| compound | symmetry | case | functional | remark | result |
|---|---|---|---|---|---|
| Mo | Im-3m | free-standing 0.6 nm diameter [111] nanowire, 5 atoms per repeat | PBEsol on rescaled r2SCAN geometries | this method missed its lab check on elements' work functions | work function 4.20 eV |
| an adlayer of Al(CH3) on Ru(10-11) | - | 0.93 nm² cell | rev-vdW-DF2 | at best metastable in rev-vdW-DF2; a forced packing, past saturation | work function (11.9 per nm²) 3.95 eV; mean Bader charge per adsorbate (11.9 per nm²) 1.08 e; work function (13.0 per nm²) 3.87 eV; mean Bader charge per adsorbate (13.0 per nm²) 1.07 e |